DFT results

When single Mo atom on freestanding pristine monolayer 1T-SnS₂ is calculated with RPBE on r2SCAN+rVV10 geometries (remark: the same calculation in r2SCAN+rVV10 missed its lab check; a lower state that displaces an atom of the sheet isn't counted), the E_ads at the most favorable site, referenced to the isolated atom, positive for binding is 4.63 eV. We ran RPBE on rescaled r2SCAN geometries on the interstitial-substitutional O-P pair (P on the Mo site) in cubic Mo in No. 229 (108-atom host supercell) (remark: not checked against measurements; the interaction reaches far, so further shells and periodic images may matter) and found that its binding energy Eb in the most energetically favorable arrangement identified (positive values indicate attraction) is 0.746 eV.